Simulation summary

The recoil ejection of O from the surface of bare bixbyite Y2O3(111) (primary knock-on atom O, 1.36 Å deeper than the outermost atom, 4 O–Y bonds to the slab, directed along the normal toward vacuum, 1.94 nm² cell, 0 K) was studied in r2SCAN molecular dynamics (remark: not checked against measurements), where its outward kinetic energy left to the O once it has escaped (estimated after a recoil of 11.09 eV) equals 0.48 eV and its outward kinetic energy left to the O once it has escaped (estimated after a recoil of 13.62 eV) equals 3.23 eV.